Simulation summary

| Compound | Symmetry | Case | Method | Remark | Result |
|---|---|---|---|---|---|
| Ba2Au4AgGa3 | P-4m2, No. 115 | Ge replacing Ga (GeGa) (4-fold site), sublattice concentration 1/12 | MS0 | - | density of states within about 0.4 eV of the Fermi energy 0.462 states/eV per atom |
| Sc3Ru2Co | Cmmm, No. 65 | (010) facet, thickness t = 13.3 Å | BEEF-vdW | - | WF 4.3 eV |
| Hf2MnB2 | P4/mbm | (101) surface, 7.3 Å film | r²SCAN | - | density of states within about 0.2 eV of the Fermi energy 0.407 states/eV per atom; degree of spin polarisation around EF 9.66 %; largest single-site spin moment (m_max) 3.811 μB |
| MnCo2Se6 | C2/m, No. 12 | 2D sheet, 1L | HISS | - | calculated energy gap 0.0 eV |
| TiHf2S6 | P-31m | sheet, 2 layers | r²SCAN | - | calculated direct gap Eg,dir 1.397 eV |
| Zn7S2Se5 | Cm, No. 8 | neutral Se vacancy (VSe) (site 5 of 5), 42-atom cell, μi = μi(pure element) | WC | doubtful: it includes the strain energy of another functional's geometry | defect formation enthalpy ΔHf 3.4 eV |
| wurtzite InP | P6_3mc, No. 186 | Ta replacing In (TaIn), sublattice concentration 1/18 | M05-2X | - | total magnetic moment per cell 2 μB; largest single-site spin moment (m_max) 1.234 μB |
| Ti4C2SSe | P-6m2, No. 187 | (11-20) facet, thickness t = 6.4 Å | r2SCAN+D3(BJ)-ATM | - | calculated energy gap 0.0 eV |